At the DFT-r2SCAN level, MgCo₄P₁₂O₃₆ (#1) shows a mass density of 3.28 g/cc, an energy relative to competing phases of 18 meV/atom, a cohesive energy per atom of 5.24 eV atom⁻¹ and an electronic density of states at the Fermi level N(EF) of 0.39 per eV per atom.
According to r²SCAN+rVV10, Tl₂ZnTe₂ (#15) has a mass density of 7.52 g/cc and a cohesive energy per atom of 2.65 eV atom⁻¹.
At the DFT-r2SCAN level, Mg₂Rh₃As₃ (#71) shows a mass density of 6.96 g/cc, an energy relative to competing phases of 230 meV/atom, a cohesive energy per atom of 4.01 eV atom⁻¹ and an electronic density of states at the Fermi level N(EF) of 0.31 per eV per atom.
According to r²SCAN+rVV10, CsNdCdTe3 (Cmcm) has a mass density of 5.56 g/cc and an energy relative to competing phases of -22 meV/atom. Experimentally, it has a density of 5.596 g/cm³ (orthorhombic, X-ray density).
According to DFT-r2SCAN, ThPtGa (#189) has a mass density of 12.94 g/cc, an energy relative to competing phases of -42 meV/atom, a cohesive energy per atom of 5.96 eV atom⁻¹ and an electronic density of states at the Fermi level N(EF) of 0.35 per eV per atom.
According to DFT-r2SCAN, PrPt₄In (#216) has a mass density of 15.23 g/cc, an energy relative to competing phases of -9 meV/atom and an electronic density of states at the Fermi level N(EF) of 0.53 per eV per atom.
According to DFT-r2SCAN, Th₄AlGe (#97) has a mass density of 10.12 g/cc, an energy relative to competing phases of 8 meV/atom, a cohesive energy per atom of 5.64 eV atom⁻¹ and an electronic density of states at the Fermi level N(EF) of 0.90 per eV per atom.
According to DFT-r2SCAN, ordered Mg₀.₅Hg₀.₂₅Zn₀.₂₅Se (#121) has a mass density of 5.02 g/cc, an energy relative to competing phases of 14 meV/atom and a cohesive energy per atom of 2.93 eV atom⁻¹.
At the r²SCAN+rVV10 level, ordered Hf₀.₇₅Zr₂.₂₅O (#155) shows a mass density of 8.37 g/cc, an energy relative to competing phases of 4 meV/atom, a cohesive energy per atom of 6.87 eV atom⁻¹ and an electronic density of states at the Fermi level N(EF) of 0.34 per eV per atom.
At the r²SCAN+rVV10 level, K₄GeSe₄ (#218) shows a mass density of 3.15 g/cc, an energy relative to competing phases of -35 meV/atom and a cohesive energy per atom of 3.25 eV atom⁻¹. Experimentally, K4GeSe4 (cubic) has a density of 3.155 g/cm³ (203 K, X-ray density).
At the DFT-r2SCAN level, Cu₂HgO₄ (#2) shows a mass density of 7.07 g/cc, an energy relative to competing phases of 79 meV/atom and a cohesive energy per atom of 3.29 eV atom⁻¹.
According to DFT-r2SCAN, beta-Rb₂CO₃ has a mass density of 3.45 g/cc, an energy relative to competing phases of -282 meV/atom and a cohesive energy per atom of 4.80 eV atom⁻¹. As measured, Rb2CO3 (P21/c) has a density of 3.468 g/cm³.